Simulation summary

Formula	Space group	System	Theory	Remark	Lowest plasmon energy for the most conductive or the average polarisation [eV]
LaYNi₄As₄ (lanthanum yttrium nickel arsenide)	P4/mmm	-	r2SCAN, for the best-conducting or the mean polarisation	above a zero of ε1 at 2.07 eV that is too damped to count	16.80
Pr₃Th₄N₇ (praseodymium thorium nitride)	R3	-	r2SCAN, for the best-conducting or the mean polarisation	-	2.09
Li-Ba-Mg compound Li₂BaMg₄	I4/mmm	-	r2SCAN, for the best-conducting or the mean polarisation	-	9.32
SnBi₂Sb₂ (tin bismuth antimonide)	P3m1	wavelength: 633, thickness: 10	r2SCAN+rVV10, for the best-conducting or the mean polarisation	above a zero of ε1 at 0.16 eV that is too damped to count	14.50
Hg-In compound Hg₃In₂	I4̄3d	-	r2SCAN, for the best-conducting or the mean polarisation	-	9.35
Cs₇B₁₂H₁₂	R3̄m	wavelength: 555, thickness: 200	r2SCAN, for the best-conducting or the mean polarisation	-	1.97
SrHf₂N₃ (strontium hafnium nitride)	Immm	-	r2SCAN, for the best-conducting or the mean polarisation	-	1.96
Li-Al compound LiAl₅	Cmcm	-	r2SCAN, for the best-conducting or the mean polarisation	-	15.03
Cu₃₇Ga₉Si₆ (copper gallium silicide)	R3m	-	r2SCAN, for the best-conducting or the mean polarisation	above a zero of ε1 at 0.78 eV that is too damped to count	15.41
ScAl₅N₅ (scandium aluminum nitride)	P3m1	-	r2SCAN, for the best-conducting or the mean polarisation	above a zero of ε1 at 1.31 eV that is too damped to count	12.09
InGaHf3N3SeBr	P-3	wavelength: 633, thickness: 10	r2SCAN+rVV10, for the best-conducting or the mean polarisation	-	2.57
Li-Au-In-Sn compound Li₄Au₂InSn	P4̄m2	-	r2SCAN, for the best-conducting or the mean polarisation	-	2.63
ordered Mg₀.₅Hg₀.₅CuSn	P4̄m2	-	r2SCAN, for the best-conducting or the mean polarisation	-	12.42
V-Mn compound VMn	Pm3̄m	-	r2SCAN, for the best-conducting or the mean polarisation	above a zero of ε1 at 1.04 eV that is too damped to count	12.65
AgCuZnAlSe4	I-4	-	r2SCAN+rVV10, for the best-conducting or the mean polarisation	-	1.35
Ca-Al compound Ca₂Al₃	Cmcm	-	r2SCAN, for the best-conducting or the mean polarisation	above a zero of ε1 at 4.62 eV that is too damped to count	12.66